Cu2 Na2 O6 Te1 in C2/m, neutral vacant Na site, supercell of 33 atoms | DFT-PBE | total magnetization of the cell 1 Bohr magnetons | highest spin magnetic moment among all atomic sites 0.554 Bohr magnetons
As4 In6 P1 Sb1 in Cm, neutral Sb antisite on the In site (site 4 of 4), supercell of 36 atoms | DFT-HSE06 | total magnetization of the cell 0.000 Bohr magnetons | highest spin magnetic moment among all atomic sites 0.000 Bohr magnetons
K1 La1 O6 Ru2 in Amm2, Sb substituting for Ru, 1 of 6 replaced | DFT-PBEsol (remark: doubtful: the moment doesn't fit the electron count, so bands are partly filled on this k-mesh) | total magnetization of the cell 1.667 Bohr magnetons | highest spin magnetic moment among all atomic sites 0.894 Bohr magnetons
Mg1 O3 Si1 in C2/m, Ag substituting for Mg, 1 of 6 replaced | DFT-PBEsol | total magnetization of the cell 1 Bohr magnetons | highest spin magnetic moment among all atomic sites 0.400 Bohr magnetons
M'-type YTaO4, neutral Y antisite on the Ta site, supercell of 24 atoms | mBJ | total magnetization of the cell 2 Bohr magnetons | highest spin magnetic moment among all atomic sites 0.707 Bohr magnetons
In2 S1 Se1 in R3m, Cl substituting for S (site 2 of 2), 1 of 8 replaced | DFT (LDA) (remark: doubtful: the moment doesn't fit the electron count, so bands are partly filled on this k-mesh) | total magnetization of the cell 0.555 Bohr magnetons | highest spin magnetic moment among all atomic sites 0.084 Bohr magnetons
Mg5 O6 Zn1 in C2/m, N substituting for O (next to 5 Mg and 1 Zn), 8.33% N doping | PBE+D3 | total magnetization of the cell 1 Bohr magnetons | highest spin magnetic moment among all atomic sites 0.548 Bohr magnetons
F1 N1 Sr1 Zn1 in P4/nmm, La substituting for Sr, 25% La doping | TPSS (remark: doubtful) | total magnetization of the cell 0.162 Bohr magnetons | highest spin magnetic moment among all atomic sites 0.043 Bohr magnetons
GaVC2 in R3m, neutral C vacancy (next to 1 Ga and 3 V), 28-atom cell | DFT-PBE | total magnetization of the cell 1.985 Bohr magnetons | highest spin magnetic moment among all atomic sites 0.385 Bohr magnetons
Ba3SnTi2O9 in Cmm2, neutral Ba vacancy (site 2 of 2), 30-atom cell | r2SCAN+D3(BJ)-ATM (remark: doubtful) | total magnetization of the cell 1.992 Bohr magnetons
Cd2 O8 Sn3 in C2/m, neutral Cd antisite on the Sn site (site 2 of 2), supercell of 26 atoms | DFT-PBE | total magnetization of the cell 2 Bohr magnetons | highest spin magnetic moment among all atomic sites 0.267 Bohr magnetons
Hf1 O8 Si2 Zr1 in I-4m2, neutral vacant Si site (site 1 of 2), supercell of 36 atoms | DFT-PBEsol | total magnetization of the cell 4 Bohr magnetons | highest spin magnetic moment among all atomic sites 0.799 Bohr magnetons